DFT results

Q: What does scalar-relativistic r2SCAN give for an isolated pair of neutral Be and Cd atoms (lowest electronic state found, head-on collision, by centre-of-mass energy) (remark: not checked against measurements)?
A: The distance of closest approach at 1 eV is 1.993 Å, the distance of closest approach at 3 eV is 1.713 Å, the distance of closest approach at 10 eV is 1.359 Å, the distance of closest approach at 30 eV is 1.062 Å, the distance of closest approach at 100 eV is 0.791 Å and the distance of closest approach at 300 eV is 0.568 Å.

Task: estimate the transition-state theory on optB88-vdW//r2SCAN+rVV10 result for the reaction O-H* + Ru(EtCp)2 → O-Ru(EtCp)* + EtCpH (Ru(EtCp)2 = bis(ethylcyclopentadienyl)ruthenium) at a full inhibitor layer of butanethiol (bound by BuSH + OH* → C4H9S* + H2O; 5.2 per nm²), less one molecule per cell, on amorphous InGaZnO4 with 6.9 OH per nm² (1.16 nm² cell, gas at 10 Pa) (remark: not checked against measurements; a higher saddle may lie on the way; a lower path may exist; a spectator ligand has slipped on or left its metal; one patch of a glass that a learned potential made; the reference layer relaxed to a lower form; the slab has a lower form; with estimated vibrations).
Answer: log10 of the net turnover frequency in s⁻¹ at 150 °C, neglecting competing reactions -38.0, log10 of the net turnover frequency in s⁻¹ at 250 °C, neglecting competing reactions -31.1 and log10 of the net turnover frequency in s⁻¹ at 350 °C, neglecting competing reactions -26.3

Q: What does ωB97M-V//ωB97X-D3(BJ) give for gaseous GeMe(SiH3) (name: methyl(silyl)germanium)?
A: The Ge 4p component of the MO emptied upon vertical ionization is 51 %, the Si 3p component of the MO emptied upon vertical ionization is 16 %, the Ge 4s component of the MO emptied upon vertical ionization is 14 %, the H 1s component of the MO emptied upon vertical ionization is 10 % and the hole-orbital RMS radius (vertical ionisation) is 1.9 Å.

Task: estimate the ωB97M-V/SMD//B3LYP-D4 result for the wet-etch step in which HF and H₃O⁺ in water jointly break the Ge-O bond of the GeO₂ cluster model Ge(OH)₃-OGeH₃ (3 further explicit waters, etchant at 1 mol/L, its parts already together, a second alternative to the lowest path found, associative path) (remark: this method missed its lab check).
Answer: effective activation Gibbs energy at 25 °C (maximum rise above the lowest preceding minimum, reactants included) 39.7 kJ mol⁻¹

Q: What does HSE06 (partly with r2SCAN force constants) + T-matrix and Boltzmann transport give for N on O's site in monoclinic ZrO2 in P21/c (threefold O site, charge -1, no free-carrier scattering, averaged over directions) (remark: the same calculation in r2SCAN missed its lab check on dopants that give free carriers; the defect's scattering is probably a little low; the host's anharmonic force constants fit less well than usual)?
A: The number density of defects degrading the 300 K lattice thermal conductivity by 10% is 5.4e+20 cm⁻³.

Q: What does DFT (r2SCAN) give for Co at the (112̄2)[11̄00] symmetric tilt grain boundary of hcp Ru (substitutional at a Ru site 1.2 Å from the GB plane, one solute per 0.95 nm²) (remark: this method missed its lab check)?
A: The ΔE_seg (bulk Ru substitutional reference, negative = exothermic segregation) is -0.16 eV.

Task: estimate the DFT (r2SCAN) result for the [11̄0] asymmetric tilt boundary Σ3(551̄)/(117) in BCC W.
Answer: closest W-W approach 2.51 Å

Q: What does DFT (r2SCAN) give for interstitial N at the Σ11 (113)[1-10] symmetric tilt grain boundary in L12 Al3Sc (1.81 solutes per nm² of boundary)?
A: The smallest distance between an nitrogen atom and any aluminum atom is 1.92 Å, the smallest distance between an nitrogen atom and any scandium atom is 2.17 Å, the nitrogen solute charge by Bader partitioning is -2.48 e and the grain boundary expansion relative to the clean boundary, measured along the boundary normal is 0.02 Å.